DFT results

formula & case & theory & remark & Ir 4f7/2 core-level binding energy relative to EF (calibrated against one experimental peak) [eV] & iridium 4f7/2 core-electron binding energy shift (ΔCEBE) from the same level in the substrate [eV] & ΔBE_initial(Ir 4f7/2) vs. substrate peak [eV] & final-state component of the Ir 4f7/2 CLS (referenced to the substrate line) [eV] \\
\hline
Ir(111)-(2×2)-O (θ = 1/4, fcc sites) & surface Ir atom (bonded to 9 Ir, and to N of the adsorbate; 1.1 Å below the adsorbate-free surface's top heavy atom) beside reacted SiH3(NEt2) (split into C4H11NSi (on Ir and O), OH (with O from the slab, with no bond to the surface) and H (on Ir)), θ = 0.98 nm⁻² & r²SCAN ΔSCF on r²SCAN+rVV10 geometries & its lab check passed, but had no case like this; other products may be lower & 60.71 & -0.10 & -0.15 & 0.05 \\